Simulation summary

formula; system; method; remark; result
B–O scission by HF(aq) + H3O⁺(aq) in borosilicate glass modeled as the B(OH)F–OSi(OH)3 cluster; 3 further explicit waters, etchant at 1 mol/L, its parts already together, associative path; ωB97M-V/SMD//B3LYP-D4; this method missed its lab check; Gibbs energy of the reactant complex relative to the separated reactants (25 °C) 18.3 kJ/mol
amorphous Ga-Zn-O with Ga:Zn = 1:2; "O atom (bonded to 1 Ga and 2 Zn; 3.13 Å from the defect) at an O vacancy (charge 0; the missing O was bonded to 1 Ga and 2 Zn; nearest metals Zn at 1.3 Å, Ga at 1.6 Å, Zn at 2.2 Å, Zn at 3.4 Å and Ga at 3.4 Å)"; HSE06 on r²SCAN geometries; "such values missed their lab check; a learned potential made the glass"; quadrupole coupling C_Q of ¹⁷O 4.82 MHz